First-principles data

## TiMoS2Se2 (P3m1)
DFT-LDA results
volume: 19 Å³/atom